formula	symmetry	system	theory	formation enthalpy [eV]
RbNaAgSb	P21/m	neutral Ag-on-Sb antisite, 32-atom cell, from the pure elements	DFT-PBEsol	2.6